Calculations on interstitial O in amorphous In2O3 (at a site where it rests at charge 0 as a peroxide ion, with O bonded to In at 2.17 Å, In at 2.46 Å, In at 2.46 Å, and O bonded to In at 2.12 Å, In at 2.22 Å) with DFT-r2SCAN (remark: a learned potential made the glass; not checked against measurements, and a related check on crystals missed; one site in one model; includes a lasting rearrangement of the glass) yield a transition level above valence band (0/-2) of 0.72 eV. Calculations on Ce-alloyed polar Pca2₁ HfO2 with Ce on 6.25% of cation sites (film orientation (001), biaxial strain 0%, one Hf30Ce2O64 SQS, switching path: uniform, via tetragonal) with DFT (LDA) (remark: the same calculation in r2SCAN+rVV10 missed its lab check; real films switch at far lower fields) yield an intrinsic coercive field from the path's steepest slope (forward) of 16.4 MV/cm and an intrinsic coercive field from the path's steepest slope (backward) of 15.2 MV/cm. With ωB97M-V//ωB97X-D3(BJ), we obtain for the gas-phase dissociation ZnMe(OSiH3)⁺ → Zn(OSiH3) + CH3⁺ (remark: not checked against measurements) a dissociation energy at 0 K of 3.21 eV. Calculations on C on O's site in alpha-Al2O3 [R-3c] (charge -1, 1 unpaired electron) with DFT-PBEsol yield an on-site force constant of C (softest direction) of 12.4 eV/Å², an on-site force constant of C (intermediate direction) of 25.9 eV/Å² and an on-site force constant of C (stiffest direction) of 33.7 eV/Å².